Crystal  Space group  Functional  Result
Ga₂Ni₄Y₂La  C2/m  r2SCAN  elastic constant (C46) 6.3 GPa
In₄PtLa  Cmcm  r2SCAN  elastic constant (C44) 27.0 GPa; elastic constant (C55) 51.7 GPa; elastic constant (C66) 32.1 GPa
IrLa₂CaO₆  P2₁/c  r2SCAN  elastic constant (C11) 216 GPa; elastic constant (C12) 156 GPa; elastic constant (C13) 98.8 GPa; elastic constant (C22) 218 GPa; elastic constant (C23) 97.7 GPa; elastic constant (C33) 246 GPa
In₂ZnAg₃  C2/c  r2SCAN  elastic constant (C44) 27.5 GPa; elastic constant (C55) 31.7 GPa; elastic constant (C66) 11.9 GPa; elastic constant (C15) 3.8 GPa; elastic constant (C25) -1.4 GPa; elastic constant (C35) 2.5 GPa
RhGa2  Pnma  r2SCAN  elastic constant (C11) 226 GPa; elastic constant (C12) 120 GPa; elastic constant (C13) 80.6 GPa; elastic constant (C22) 255 GPa; elastic constant (C23) 107 GPa; elastic constant (C33) 194 GPa
PdSeO3  P21/m  r²SCAN+rVV10  elastic constant (C44) 35.1 GPa; elastic constant (C55) 12.0 GPa; elastic constant (C66) 17.3 GPa; elastic constant (C15) 2.9 GPa; elastic constant (C25) -7.6 GPa; elastic constant (C35) 13.4 GPa
InSrBa₄  P4/mmm  r2SCAN  elastic constant (C11) 22.6 GPa; elastic constant (C12) 5.1 GPa; elastic constant (C13) 7.3 GPa; elastic constant (C33) 23.4 GPa; elastic constant (C44) 8.3 GPa; elastic constant (C66) 6.6 GPa
Ni₄Ta₅P₄  I4/m  r2SCAN  elastic constant (C16) 0.2 GPa